Calculated properties

In3Al2Sb5 [Imm2] by GGA-PBE → lattice parameter along the a axis 4.575 Å, lattice constant b 22.84 Å, c-axis length 6.466 Å, crystallographic density Dx 4.950 g/cc, mean nearest-neighbour (NN) spacing 2.751 Å, mean separation ⟨d⟩ between indium and its 4 closest neighbors 2.859 Å
TiZrCN [R3m] by GGA-PBEsol → near-Fermi-level density of states (DOS, window half-width ≈ 0.4 eV) 0.325 states/eV per atom
Bi₅SbSeTe₈, neutral Se(Te) center (site 3 of 8) in a sheet, 30-atom cell by GGA-PBEsol → conduction band minimum below the vacuum level 4.58 eV
BiTaS₂Se₂ [Cm], 2D sheet, 1 layer by PBE+D3(BJ) → near-Fermi-level density of states (DOS, window half-width ≈ 0.2 eV) 0.264 states/eV per atom